Computed values

Pb2MgReO6 (space group Fm-3m) was studied in DFT (r2SCAN), where its net moment equals 0.10 μB/atom.
InSbCl6 (space group R3) was studied in r2SCAN+rVV10, where its net moment equals 0.00 μB/atom.
Within DFT (PBEsol), F₃KSn (space group R3c, No. 161) is found to have a net moment of 0.00 μB/atom.
RbIBr2 (space group Pnma) was studied in r2SCAN+rVV10, where its net moment equals 0.00 μB/atom.
Within BEEF-vdW, ordered NaCaI₁.₅Br₁.₅ (space group R3, No. 146) is found to have a net moment of 0.00 μB/atom.
Within hybrid DFT (HSE06), CaBiO2I (space group Cmcm) is found to have a net moment of 0.00 μB/atom.
Within DFT (r2SCAN), CaK₂O₈S₂ (space group R-3m, No. 166) is found to have a net moment of 0.00 μB/atom.
Within r2SCAN+rVV10, ordered BSe₀.₂₅S₀.₇₅ (space group R-3m, No. 166) is found to have a net moment of 0.00 μB/atom.
BaBiPdSb (space group Cmcm, No. 63) was studied in DFT (PBEsol), where its net moment equals 0.00 μB/atom.
Within DFT (r2SCAN), Al₃Ga₂Mo (space group P6₃22, No. 182) is found to have a net moment of 0.00 μB/atom.
AlGeHSr (space group P3m1, No. 156) was studied in r2SCAN+rVV10, where its net moment equals 0.00 μB/atom.
CaIrAs (space group P213) was studied in DFT (r2SCAN), where its net moment equals 0.00 μB/atom.
HgNbO₃ (space group P-3, No. 147) was studied in r2SCAN+rVV10, where its net moment equals 0.00 μB/atom.
MoPoTe (space group Pnma) was studied in DFT (r2SCAN), where its net moment equals 0.00 μB/atom.
Within DFT (r2SCAN), BaIrP₂Rh (space group P3₁21, No. 152) is found to have a net moment of 0.00 μB/atom.
Y2ReTc3 (space group P63/mmc) was studied in DFT (r2SCAN), where its net moment equals 0.00 μB/atom.
Na2Sn2O3 (space group Pmn21) was studied in DFT (r2SCAN), where its net moment equals 0.00 μB/atom.
Within DFT (r2SCAN), RbCaCl3 (space group R-3c) is found to have a net moment of 0.00 μB/atom.
Na3TaO4 (space group C2/m) was studied in hybrid DFT (HSE06), where its net moment equals 0.00 μB/atom.
Within DFT (PBEsol), Ga₂₅N₂₅Na₉ (space group P3m1, No. 156) is found to have a net moment of 0.00 μB/atom.
NNbO (space group Pmmn, No. 59) was studied in r2SCAN+D4, where its net moment equals 0.00 μB/atom.
Within DFT (PBE), Al₂PdTc (space group Fm-3m, No. 225) is found to have a net moment of 0.00 μB/atom.
BO₆Sc₃ (space group P6₃/m, No. 176) was studied in DFT (r2SCAN), where its net moment equals 0.00 μB/atom.
Within optB86b-vdW, F₆NO₂P (space group C2/m, No. 12) is found to have a net moment of 0.00 μB/atom.
Within r2SCAN+rVV10, NaO₈Pa₃ (space group Pm-3m, No. 221) is found to have a net moment of 0.00 μB/atom.
As₂Ru₃SeZr₃ (space group P-62m, No. 189) was studied in DFT (r2SCAN), where its net moment equals 0.00 μB/atom.
Within DFT (r2SCAN), Pb₂PdZr₆ (space group P-62m, No. 189) is found to have a net moment of 0.00 μB/atom.
Within r2SCAN+rVV10, Hf2Se (space group P63/mmc) is found to have a net moment of 0.00 μB/atom.
orthorhombic perovskite HfO₃Sr (space group Pnma, No. 62) was studied in DFT (r2SCAN), where its net moment equals 0.00 μB/atom.
Within r2SCAN+rVV10, AcBi₂NaTe (space group P4/nmm, No. 129) is found to have a net moment of 0.00 μB/atom.
Within r2SCAN+rVV10, BCsH₄ (space group P4/nmm, No. 129) is found to have a net moment of 0.00 μB/atom.
Within hybrid DFT (HSE06), LiSSi (space group P-3m1, No. 164) is found to have a net moment of 0.00 μB/atom.